First-principles data

When an isolated sheet of manganese bismuth telluride MnBi$_2$Te$_4$ (in-plane strain: +1.6%, biaxial) is calculated with DFT (r2SCAN), the largest spin moment on one atom is 4.348 μB.